CsVO3 in Pbcm
functional: r2SCAN+rVV10
bulk modulus B: 30 GPa
experiment: bulk modulus = 62.9 GPa (single crystal, isothermal, linear P-V fit, single-crystal XRD)